DFT results

clean Cu(111) vs. amorphous HfO2 with 6.7 OH/nm², initial uptake of tetraisopropoxohafnium with no inhibitor, precursor at 10 Pa by transition-state theory on rev-vdW-DF2//r²SCAN+rVV10 (no better than guessing on published processes) (remark: this method missed its lab check on sticking probabilities; first steps on ideal surfaces, not a film's selectivity; one patch of a glass that a learned potential made; the limits are for a further step that takes 1 s or no time; this approach missed its lab check on selectivity; uptake on Cu(111) may be too high; uptake on HfO2 may be too high) -> lower limit of log10 of the uptake rate on Cu(111) over that on HfO2 (150 °C) -1.2, lower limit of log10 of the uptake rate on Cu(111) over that on HfO2 (250 °C) -2.4, lower limit of log10 of the uptake rate on Cu(111) over that on HfO2 (350 °C) -3.1, upper limit of log10 of the uptake rate on Cu(111) over that on HfO2 (150 °C) 0.0, upper limit of log10 of the uptake rate on Cu(111) over that on HfO2 (250 °C) -0.7, upper limit of log10 of the uptake rate on Cu(111) over that on HfO2 (350 °C) -1.7